[r2SCAN] Ti2Tl3 in Fdd2, shear strain of +2.4% between the [001] and [010] directions: mean NN distance = 2.914 Å, minimum first-shell coordination distance d_min of Tl = 2.899 Å, largest Tl–ligand distance in the first coordination shell = 3.450 Å
[r2SCAN] Hf2Ir2Co2GaAl in P-4m2, ε_biax = -0.8% in the (001) plane (remark: doubtful): magnetic moment = 0.25 μ_B/atom
[PBEsol] La2RhIn4Si2 in I4/mmm: ΔHf = -0.52 eV/atom
[HSE06+D3] SiTe in C2, +1% uniaxial strain along [100], other dimensions held: mean NN distance = 2.454 Å, minimum first-shell coordination distance d_min of Te = 2.524 Å, largest Te–ligand distance in the first coordination shell = 2.526 Å
[EAM (force field)] Co4PtNi4 in I4/mmm, ε_[100] = -2.4%, uniaxial: volume per atom = 11.2 A^3/atom
[HSE06+D3(BJ)] Ag2TeCl6 in R-3, ε_biax = +1% in the (11-20) plane: computed direct band gap = 3.596 eV
[r2SCAN] monoclinic Nb12O29, ε_biax = -1.6% in the (100) plane: largest O–ligand distance in the first coordination shell = 2.348 Å, strain perpendicular to the (100) plane = 1.605 %
[HSEsol] CdHg3Ge2Si2P8 in C2: computed electronic band gap = 0.00 eV
[B1WC] caesium hexafluoromanganate(IV) in P-3m1, ε_biax = -1% in the (0001) plane: magnetic moment = 0.33 μ_B/atom
[HSE06] Fe2NiZnN in P4/mmm: near-Fermi-level density of states (DOS, window half-width ≈ 0.2 eV) = 0.244 states/eV per atom, spin polarization P close to the Fermi level = -69.19 %, maximum site-projected spin moment = 2.793 μB
[HSE06] Sr2RuAlO6 in Fm-3m, +2% (001) biaxial strain, out-of-plane dimension fixed (remark: not the ground state): maximum site-projected spin moment = 2.088 μB, strain energy = 10.91 meV atom⁻¹, average in-plane stress (σxx + σyy)/2 (tensile > 0) = 7.684 GPa
[PBEsol] Sr4PbSe5 in I4/mmm, on the lattice of Sr4PbS5: computed direct band gap = 1.006 eV
[PBEsol] MgMnPd2 in R-3m: computed electronic band gap = 0.00 eV
[LDA] RhCuF6 in Cm: near-Fermi-level density of states (DOS, window half-width ≈ 0.4 eV) = 0.645 states/eV per atom, spin polarization P close to the Fermi level = -40.25 %, maximum site-projected spin moment = 0.791 μB
[TASK] BeMg3Se2Te2 in Pmm2: computed electronic band gap = 3.67 eV
[HSE06+D3(BJ)] Ta3AsS6 in P2_1/m: computed electronic band gap = 0.00 eV